Computed values

InGaZnO₄ (amorphous), O atom (neighbours Zn at 1.94 Å (which has 3 O), Ga at 1.97 Å (5 O), Zn at 2.10 Å (5 O), In at 2.20 Å (6 O); 3.04 Å from the defect) at an O vacancy with one H 3.5 Å away (charge 0; as H on metal; the missing O was bonded to 1 In, 1 Ga and 2 Zn; the metals nearest to the vacant site are Zn at 1.6 Å, Ga at 2.1 Å, Zn at 2.2 Å, Zn at 2.2 Å and Zn at 3.6 Å); r2SCAN meta-GGA (remark: a learned potential made the glass; this form is never the stable one in HSE06); net s spin on the atom (in its PAW sphere) 0.002 electrons; net p spin on the atom (in its PAW sphere) 0.034 electrons